DFT results

tetragonal F$_{3}$KLi$_{2}$ (I4/mmm) by MS1 → hole mass (harmonic mean over directions) 2.153 m_e
rhombohedral CdMg$_{2}$Te$_{5}$Zn$_{2}$ (R3m) by PBEsol → hole mass (harmonic mean over directions) 0.299 m_e, shear modulus (Hill average) 15.08 GPa, Young's modulus (Hill average) 40.34 GPa, elastic constant C11 62.96 GPa, elastic constant C12 31.91 GPa
tetragonal F$_{6}$Fr$_{3}$La (I4/m) by PBEsol (remark: doubtful: two programs disagree under PBEsol) → hole mass (harmonic mean over directions) 1.228 m_e
tetragonal I$_{5}$Rb$_{2}$STa (I4mm) by PBEsol → hole mass (harmonic mean over directions) 0.729 m_e
rhombohedral Br$_{2}$HK (R-3m) by r²SCAN+D3(BJ) → hole mass (harmonic mean over directions) 1.438 m_e
orthorhombic F$_{5}$GaKRb (Pmmm) by r2SCAN (remark: doubtful) → hole mass (harmonic mean over directions) 4.257 m_e
cubic perovskite BaSiO3 (Pm-3m) by SCAN (remark: doubtful) → hole mass (harmonic mean over directions) 0.944 m_e
rhombohedral CdO$_{8}$S$_{2}$Sr (R-3) by PBEsol+D3(BJ) (remark: doubtful) → hole mass (harmonic mean over directions) 2.947 m_e
tetragonal AuCuGeS$_{4}$Zn (I-4) by mBJ → hole mass (harmonic mean over directions) 1.181 m_e
rhombohedral Bi$_{2}$CdK$_{4}$ (R-3m) by SCAN (remark: doubtful) → hole mass (harmonic mean over directions) 1.343 m_e
tetragonal B$_{2}$CTe (I-42d) by mTASK → hole mass (harmonic mean over directions) 0.333 m_e
CuAgB2S4 (I-4) by PBEsol → hole mass (harmonic mean over directions) 0.742 m_e, shear modulus (Hill average) 46.43 GPa, Young's modulus (Hill average) 122.8 GPa, highest zone-centre vibration of the computed cell 648.9 cm⁻¹, energy of mixing from CuBS2 and AgBS2 in the I-42d structure 27.46 meV/atom, Poisson's ratio (Hill average) 0.323
tetragonal AlBGa$_{2}$N$_{4}$ (P-42m) by PBEsol → hole mass (harmonic mean over directions) 0.613 m_e, shear modulus (Hill average) 140.7 GPa, Young's modulus (Hill average) 349.7 GPa, elastic constant C11 357.0 GPa, elastic constant C12 160.5 GPa
tetragonal CsKTe (P4/nmm) by LDA → hole mass (harmonic mean over directions) 1.416 m_e
cubic SnSr$_{2}$ (Fm-3m) by LDA → hole mass (harmonic mean over directions) 0.430 m_e, shear modulus (Hill average) 17.08 GPa, Young's modulus (Hill average) 42.97 GPa, elastic constant C11 58.22 GPa, elastic constant C12 15.31 GPa
tetragonal Na$_{2}$O$_{4}$SiSr (I-42m) by PBEsol → hole mass (harmonic mean over directions) 3.647 m_e, shear modulus (Hill average) 26.58 GPa, Young's modulus (Hill average) 71.38 GPa, elastic constant C11 160.1 GPa, elastic constant C12 6.35 GPa
trigonal IrLiS$_{2}$ (P-3m1) by PBEsol → hole mass (harmonic mean over directions) 0.723 m_e, shear modulus (Hill average) 45.59 GPa, Young's modulus (Hill average) 115.0 GPa, elastic constant C11 206.7 GPa, elastic constant C12 68.82 GPa
tetragonal As$_{4}$Mg$_{2}$PbSi (I-4) by PBEsol → hole mass (harmonic mean over directions) 0.152 m_e, shear modulus (Hill average) 21.84 GPa, Young's modulus (Hill average) 57.57 GPa, elastic constant C11 74.48 GPa, elastic constant C12 42.24 GPa
rhombohedral AgCaITe (R-3m) by rVV10 → hole mass (harmonic mean over directions) 0.506 m_e, shear modulus (Hill average) 10.84 GPa, Young's modulus (Hill average) 28.55 GPa, elastic constant C11 47.04 GPa, elastic constant C12 22.17 GPa
BaSn2F6 (Immm) by optB88-vdW (remark: doubtful) → hole mass (harmonic mean over directions) 2.232 m_e
monoclinic Cd$_{4}$O$_{8}$SiSn (P2/m) by OFR2 → hole mass (harmonic mean over directions) 4.915 m_e
triclinic B$_{3}$KS$_{5}$ (P1) by LDA (remark: doubtful) → hole mass (harmonic mean over directions) 4.551 m_e
Na4Be4As3P (Imm2) by PBEsol → hole mass (harmonic mean over directions) 0.341 m_e, shear modulus (Hill average) 36.41 GPa, Young's modulus (Hill average) 87.23 GPa, highest zone-centre vibration of the computed cell 629.1 cm⁻¹, energy of mixing from NaBeP and NaBeAs in the P63/mmc structure 3.178 meV/atom, Poisson's ratio (Hill average) 0.198
GaBiIn2S6 (Cm) by r²SCAN+rVV10 → hole mass (harmonic mean over directions) 0.852 m_e
rhombohedral Al$_{4}$GaP$_{5}$ (R3m) by r2SCAN → hole mass (harmonic mean over directions) 0.338 m_e
monoclinic Li$_{3}$SSbSe$_{3}$ (Cm) by r2SCAN (remark: doubtful) → hole mass (harmonic mean over directions) 0.747 m_e
orthorhombic CsLi$_{2}$Sb (Amm2) by LMBJ (remark: doubtful) → hole mass (harmonic mean over directions) 0.517 m_e
monoclinic Hg$_{3}$SSe$_{2}$ (C2/c) by PBEsol → hole mass (harmonic mean over directions) 0.597 m_e, shear modulus (Hill average) 11.73 GPa, Young's modulus (Hill average) 29.54 GPa, Poisson's ratio (Hill average) 0.259, longitudinal speed of sound in a polycrystal 2.042 km/s
trigonal S$_{5}$SeW$_{3}$ (P3m1) by GFN1-xTB (tight binding) (remark: doubtful: it relaxed to a cell whose proportions differ from the given one's by over 8%) → hole mass (harmonic mean over directions) 0.715 m_e, shear modulus (Hill average) 39.84 GPa, Young's modulus (Hill average) 98.28 GPa, elastic constant C11 205.1 GPa, elastic constant C12 36.50 GPa
tetragonal BIn$_{2}$P$_{3}$ (I-4m2) by AM05 (remark: doubtful: the gap is so narrow that the bands may be inverted) → hole mass (harmonic mean over directions) 0.172 m_e
NaMgBN2 (I-4m2) by OFR2 → hole mass (harmonic mean over directions) 1.430 m_e
rhombohedral Bi$_{2}$S$_{2}$Se (R-3m) by mBJ (remark: doubtful) → hole mass (harmonic mean over directions) 1.639 m_e